{"formula": "In5NPSb3", "sg": "Cm", "xc": "DFT (PBEsol)", "volume [Å³/atom]": 27.8}
{"formula": "Al2Co", "sg": "Fm-3m", "xc": "PBEsol+DMFT", "largest lasting moment of a d shell in the paramagnet [μB]": 0.130, "largest instantaneous moment of a d shell [μB]": 1.305, "mass enhancement of the quasiparticles": 1.256}
{"formula": "GeLa2Ni4Sb3", "sg": "P-4m2", "xc": "DFT (r2SCAN)", "formation energy [eV/atom]": -0.75}
{"formula": "Al2CoFeIr2Nb2", "sg": "P-4m2", "xc": "DFT (r2SCAN)", "magnetic moment [μB/atom]": 0.37}
{"formula": "PbCd2SeTe2", "sg": "P3m1", "xc": "LC-ωPBE", "calculated smallest direct gap [eV]": 5.492}
{"formula": "C2N4O4Te3", "sg": "C2/c", "case": "+2% [100] uniaxial strain", "xc": "rVV10", "volume [Å³/atom]": 17.5}
{"formula": "NbRh", "sg": "P2/m", "xc": "DFT (PBEsol)", "density of states within about 0.2 eV of the Fermi level [states/eV per atom]": 1.002}
{"formula": "CdBe4S3Te2", "sg": "Imm2", "xc": "DFT (r2SCAN)", "volume [Å³/atom]": 19.5}
{"formula": "CuAlSTe", "sg": "I212121", "xc": "DFT (PBEsol)", "hole mass (harmonic mean over directions) [m_e]": 0.321}
{"formula": "BiGeIn3", "sg": "P2_1/m", "xc": "DFT (PBEsol)", "formation energy [eV/atom]": 0.06}
{"formula": "As2Nb3P2Ta", "sg": "Cm", "case": "+2.25% biaxial strain parallel to (001)", "xc": "r²SCAN+rVV10", "volume [Å³/atom]": 17.2}
{"formula": "AgCoCuW", "sg": "F-43m", "xc": "PBEsol+SOC", "remark": "doubtful", "magnetic moment [μB/atom]": 0.19}
{"formula": "TaNbAl6", "sg": "Cmmm", "xc": "hybrid DFT (HSE06)", "density of states within about 0.4 eV of the Fermi level [states/eV per atom]": 0.116}
{"formula": "Cu2Sc3Si4", "sg": "C2/m", "xc": "DFT (r2SCAN)", "formation energy [eV/atom]": -0.67}
{"formula": "CoGaNiTa", "sg": "F-43m", "xc": "DFT (LDA)", "formation energy [eV/atom]": -0.38}
{"formula": "MgIr2O6", "sg": "P42/mnm", "xc": "MACE-MPA-0 (machine-learned potential)", "shear modulus (Hill average) [GPa]": 65.63, "Young's modulus (Hill average) [GPa]": 176.2, "elastic constant C11 [GPa]": 210.6, "elastic constant C12 [GPa]": 174.1, "elastic constant C13 [GPa]": 142.3, "elastic constant C33 [GPa]": 365.2}